DFT results

Q: What does LMBJ give for CaN6 (space group Fddd) (-3.6% equibiaxial strain in (100), other strain components zero) (remark: doubtful)?
A: The hole mass (harmonic mean over directions) is 4.629 m_e.

Q: What does HSE12+SOC give for C4H12Br6O4Ta2 (space group P-1) (remark: doubtful)?
A: The hole mass (harmonic mean over directions) is 5.959 m_e.

Q: What does DFT (r2SCAN) give for ScZrTaO6 (space group P4_2nm) (sheared by +0.75% between the [001] and [110] axes)?
A: The hole mass (harmonic mean over directions) is 2.030 m_e, the energy relative to the unstrained cell is 0.208 meV/atom and the shear stress is 0.739 GPa.

Q: What does TASK give for cubic Pb2ScNbO6 (space group Fm-3m)?
A: The hole mass (harmonic mean over directions) is 0.813 m_e.

Q: What does DFT (PBEsol) give for Pb2Y2ZnW2O12 (space group R-3)?
A: The hole mass (harmonic mean over directions) is 0.954 m_e.

Task: estimate the vdW-DF-cx result for Mg2HgZnTe4 (space group Cm).
Answer: hole mass (harmonic mean over directions) 0.404 m_e

Task: estimate the r2SCAN+rVV10 result for NaLa2O3H (space group Immm).
Answer: hole mass (harmonic mean over directions) 2.659 m_e

Task: estimate the DFT (PBEsol) result for Mg3Zn3S2Se4 (space group P3m1) (at 4 GPa).
Answer: hole mass (harmonic mean over directions) 0.403 m_e